First-principles data

r2SCAN molecular dynamics gives one impact of a neutral 6.8 eV Xe atom on bare Pt(111) slab (incident at 30° from the normal, on a line that passes 0.39 Å from Pt at the top and 0.99 Å from Pt 2.3 Å below the top, slab at 0 K, depths below the host's highest atom, negative above it) (remark: one trajectory, not a mean) a gain in potential energy (at 130.6 fs) of 2.51 eV, a gain in potential energy (at 172.6 fs) of 2.40 eV, a gain in potential energy (at 208.6 fs) of 2.95 eV, a gain in potential energy (at 244.6 fs) of 2.95 eV, a gain in potential energy (at 280.6 fs) of 2.57 eV and a gain in potential energy (at 322.6 fs) of 2.10 eV.
r2SCAN molecular dynamics gives one impact of a neutral 15 eV Ar atom on Si(100)-(2×1):F with one F per dimer Si atom (incident along the normal, aimed at a point 0.1 Å from the highest atom, which is F, on a line that passes 0.11 Å from F 1.5 Å above the top and 0.60 Å from Si at the top, slab at 0 K, depths below the host's highest atom, negative above it) (remark: the total energy wasn't well conserved; one trajectory, not a mean) a gain in potential energy (at 1.3 fs) of -0.01 eV, a gain in potential energy (at 8.9 fs) of 0.13 eV, a gain in potential energy (at 16.7 fs) of 1.84 eV, a gain in potential energy (at 23.9 fs) of 6.58 eV, a gain in potential energy (at 28.5 fs) of 7.35 eV and a gain in potential energy (at 70 fs) of 8.58 eV.
r2SCAN molecular dynamics predicts that one impact of a neutral 50 eV Ar atom on monoclinic-phase HfO2(-111) without adsorbates (incident along the normal, aimed at a point 0.1 Å from the highest atom, which is O, on a line that passes 0.10 Å from O at the top and 1.82 Å from Hf 0.9 Å below the top, slab at 0 K, depths below the host's highest atom, negative above it) (remark: one trajectory, not a mean) has a gain in potential energy (at 30.8 fs) of 23.67 eV, a gain in potential energy (at 61.9 fs) of 22.15 eV, a gain in potential energy (at 90.6 fs) of 29.19 eV, a gain in potential energy (at 115.9 fs) of 27.19 eV, a gain in potential energy (at 163.7 fs) of 25.66 eV and a gain in potential energy (at 189.3 fs) of 21.88 eV.
r2SCAN molecular dynamics gives one impact of a neutral 35 eV Ar atom on structurally rearranged amorphous Si3N4 surface bearing NH2 and NH groups (incident along the normal, aimed at a point 0.1 Å from the middle of the widest gap between the top atoms, on a line that passes 1.87 Å from H 2.1 Å below the top and 0.54 Å from N 3.1 Å below the top, slab at 0 K, depths below the host's highest atom, negative above it) (remark: the total energy wasn't well conserved; one trajectory, not a mean; a learned potential made the glass) a gain in potential energy (at 42.4 fs) of 15.79 eV, a gain in potential energy (at 96.5 fs) of 19.41 eV, a gain in potential energy (at 208.5 fs) of 13.80 eV, a gain in potential energy (at 254.4 fs) of 11.10 eV and a gain in potential energy (at 313.1 fs) of 9.46 eV.
r2SCAN molecular dynamics predicts that the recoil ejection of CH3 from the surface of α-cristobalite SiO2(101) with 4.9 OCH3 per nm² (kick along the outward normal to the group CH3 as a whole, which has 1 C-O bond to the surface and whose C lies 1.02 Å below the highest atom, 1.63 nm² cell at 0 K, one trajectory after a recoil of 6.186 eV) has a gain in potential energy (at 6.09 fs) of 1.21 eV, a gain in potential energy (at 13.88 fs) of 2.59 eV, a gain in potential energy (at 23.36 fs) of 3.79 eV, a gain in potential energy (at 38.75 fs) of 4.60 eV, a gain in potential energy (at 65.75 fs) of 4.92 eV and a gain in potential energy (at 109.25 fs) of 4.79 eV.
r2SCAN molecular dynamics predicts that the recoil ejection of OH from the surface of 4H-SiC(0001), with one OH on each top Si atom (0.98 nm² cell, 0 K, one simulation of a 6.957 eV kick along the outward normal to the whole OH unit, which is anchored by 1 O-Si bond and whose O sits 0.41 Å below the top atom) has a gain in potential energy (at 6.34 fs) of 1.71 eV, a gain in potential energy (at 13.87 fs) of 3.40 eV, a gain in potential energy (at 22.73 fs) of 4.63 eV, a gain in potential energy (at 33.23 fs) of 5.36 eV, a gain in potential energy (at 46.73 fs) of 5.53 eV and a gain in potential energy (at 61.73 fs) of 5.69 eV.
r2SCAN molecular dynamics predicts that one impact of a neutral 25 eV Ar atom on bare W(110) slab (incidence along the surface normal, impact parameter 0.87 Å with respect to first-layer W and 0.84 Å with respect to W at 2.1 Å depth, surface temperature 0 K, depth counted downward from the top host atom) (remark: one trajectory, not a mean) has a gain in potential energy (at 36.6 fs) of 8.79 eV, a gain in potential energy (at 45.7 fs) of 7.05 eV, a gain in potential energy (at 62.5 fs) of 5.86 eV, a gain in potential energy (at 77.8 fs) of 5.26 eV, a gain in potential energy (at 85.4 fs) of 5.19 eV and a gain in potential energy (at 100.5 fs) of 6.43 eV.
r2SCAN molecular dynamics predicts that one impact of a neutral 5 eV H atom on bare Cu(111) slab (0° off normal, aimed 0.1 Å from the uppermost Cu, initial line of flight 0.10 Å from top Cu and 1.36 Å from Cu at depth 2.1 Å, T_sub = 0 K, depth w.r.t. the uppermost host atom (+ below, − above)) (remark: the total energy wasn't well conserved; one trajectory, not a mean; leaves out the loss to the electrons, which may be larger) has a gain in potential energy (at 10.3 fs) of -1.21 eV and a gain in potential energy (at 51 fs) of 0.24 eV.
r2SCAN molecular dynamics predicts that the recoil ejection of GeH2 from the surface of (100) face of Si0.5Ge0.5, 2×1 reconstructed and covered with one hydrogen per dimer atom, after gaining 2.4 HCl units per square nanometer (recoil: 5.174 eV to whole GeH2, direction: outward normal, Ge-Ge bonds to surface: 2, depth of group's Ge below highest atom: 3.11 Å, cell: 1.22 nm², temperature: 0 K, one trajectory) has a gain in potential energy (at 16.19 fs) of 0.94 eV, a gain in potential energy (at 31.59 fs) of 2.20 eV, a gain in potential energy (at 53.59 fs) of 3.39 eV, a gain in potential energy (at 91.53 fs) of 3.70 eV, a gain in potential energy (at 146.98 fs) of 3.92 eV and a gain in potential energy (at 196.54 fs) of 3.62 eV.
r2SCAN molecular dynamics predicts that one impact of a neutral 14 eV Ar atom on (0001) surface of graphite (45° off normal, 0 K slab, initial line of flight 1.90 and 1.47 Å from two C atoms of the top layer, depth z positive into the slab from the outermost host atom) (remark: one trajectory, not a mean) has a gain in potential energy (at 46.1 fs) of 4.78 eV, a gain in potential energy (at 58.3 fs) of 4.45 eV, a gain in potential energy (at 70.2 fs) of 4.74 eV, a gain in potential energy (at 82 fs) of 3.88 eV, a gain in potential energy (at 93.7 fs) of 3.86 eV and a gain in potential energy (at 105.5 fs) of 4.49 eV.